Relaxed structures from a DFT study of Si on Zr's site next to Ti on Zr's site in ZrO2 (P21/c)

They can include metastable forms, forms that only their symmetry keeps from distorting, and reference structures, such as a clean host or a free molecule. Many lattices were held, and may come from another functional. Learned potentials proposed many of the starting structures, and made any amorphous part.

A supercell with the defect (96 O, 1 Si, 1 Ti and 46 Zr atoms, charge -1, net moment 1 μB), relaxed in HSE06:
144
Lattice="-4.2917 -10.4497 -5.2508 4.2917 -10.4497 5.2508 -11.1685 5.2249 5.2802" pbc="T T T"
Zr -3.393 -10.225 -3.74
O -4.97 -9.122 -2.693
O -4.481 -6.586 -2.491
O -4.533 -11.784 -2.42
O -2.595 -4.289 -1.872
O -2.621 -14.767 -1.831
O -7.772 -9.538 -1.842
O -2.609 -9.523 -1.845
Zr -6.067 -10.665 -1.49
Zr -6.064 -5.469 -1.532
Zr -3.811 -13.28 -1.077
Zr -8.97 -8.063 -1.09
Zr -3.808 -8.068 -1.08
O -2.072 -17.434 -0.822
O -7.274 -12.151 -0.759
O -2.129 -12.131 -0.77
O -12.469 -6.899 -0.753
O -7.262 -6.942 -0.778
O -2.116 -6.909 -0.756
O -5.37 -14.419 -0.113
O -0.236 -14.377 -0.131
O -10.531 -9.175 -0.11
O -5.375 -9.18 -0.088
O -0.27 -9.146 -0.143
O -10.507 -3.953 -0.115
O -5.375 -3.959 -0.137
O -0.244 -3.974 -0.121
O -0.138 -19.545 0.008
O -10.095 -6.495 0.127
O -4.943 -11.721 0.172
O -4.932 -6.495 0.15
O -3.027 -3.509 0.742
O -3.037 -13.953 0.806
O -8.192 -8.746 0.788
O -3.031 -8.743 0.804
O -13.256 -3.579 0.79
O -8.185 -3.508 0.798
Zr -1.288 -18.126 1.093
Zr -6.492 -12.84 1.125
Zr -1.319 -12.804 1.099
Zr -11.66 -7.598 1.12
Zr -6.496 -7.615 1.125
Zr -1.3 -7.643 1.117
Zr -11.646 -2.389 1.117
Zr -6.492 -2.38 1.114
Zr -1.305 -2.366 1.138
Ti 0.863 -10.205 1.44
Zr -4.219 -15.463 1.526
Zr 0.903 -15.463 1.512
Zr -9.414 -10.231 1.548
Zr -9.397 -4.997 1.536
Zr -4.21 -4.991 1.527
Zr 0.909 -5.003 1.525
Zr -4.244 0.215 1.531
Zr -4.247 -10.219 1.551
O -2.525 -16.585 1.831
O -7.685 -6.121 1.844
O -7.704 -11.367 1.864
O -2.551 -11.34 1.851
O -12.828 -6.134 1.893
O -2.523 -6.14 1.858
O -7.695 -0.891 1.856
O -2.548 -0.915 1.851
O -0.652 -14.354 2.496
O -5.805 -14.334 2.508
O -10.978 -9.077 2.523
O -5.805 -9.098 2.533
O -0.523 -9.132 2.513
O -10.938 -3.872 2.526
O -5.788 -3.878 2.489
O -0.65 -3.876 2.505
O -5.809 1.35 2.502
O -5.365 -17.012 2.749
O -5.368 -11.786 2.782
O -0.248 -11.834 2.763
O -10.515 -11.708 2.798
O -5.358 -6.559 2.803
O -0.188 -6.592 2.765
O -10.489 -6.548 2.754
O -10.519 -1.311 2.789
O -5.366 -1.332 2.761
O -8.605 -14.757 3.42
O -3.473 -14.78 3.423
O 1.913 -9.735 3.371
O -8.62 -9.514 3.394
O -3.449 -9.512 3.419
O -8.609 -4.314 3.414
O -3.448 -4.299 3.395
O -8.643 0.934 3.445
Zr -6.932 -15.894 3.738
Zr -1.743 -10.677 3.719
Zr -1.749 -5.464 3.733
Zr -6.927 -5.441 3.746
Zr -6.953 -0.205 3.749
Zr -12.072 -10.659 3.763
Zr -6.951 -10.68 3.753
Zr -12.071 -5.435 3.758
Zr -12.088 -0.236 3.767
Zr 0.441 -13.313 4.13
Zr 0.569 -8.131 4.129
Zr -4.677 -2.829 4.146
Zr -9.873 -13.318 4.184
Zr -4.669 -13.28 4.163
Zr -4.669 -8.065 4.179
Zr -9.852 -8.044 4.151
Zr -9.83 -2.849 4.19
Zr -9.907 2.463 4.247
O 2.243 -12.135 4.395
O -8.145 -12.138 4.501
O -2.961 -12.148 4.477
O -8.123 -6.932 4.472
O -2.986 -6.901 4.501
O -8.137 -1.702 4.47
O -1.056 -9.19 5.112
O -6.234 -3.958 5.1
O -6.249 -9.174 5.156
O -10.948 -11.685 5.408
O -5.785 -11.712 5.402
O -0.62 -11.73 5.384
O -10.949 -6.484 5.364
O -0.606 -6.526 5.367
O -10.941 -1.272 5.416
O -5.799 -1.273 5.394
O -5.823 -6.503 5.505
O -10.832 3.807 5.622
O -9.029 -8.832 5.98
O -3.888 -8.757 6.038
O 1.27 -8.772 6.008
O -3.89 -3.544 6.02
O -9.047 1.68 6.043
O -9.092 -3.526 6.057
Zr -7.393 -7.667 6.333
Zr -2.197 -7.602 6.362
Zr -7.384 -2.381 6.378
Zr -5.103 -10.21 6.823
Zr -5.126 -4.923 6.808
O -8.564 -11.371 7.138
O -8.849 -6.346 7.06
O -3.459 -6.176 7.146
O -8.564 -0.893 7.122
O -6.541 -3.717 7.689
O -6.64 -9.012 7.781
O -6.735 -6.373 8.219
Si -8.333 -5.87 8.556
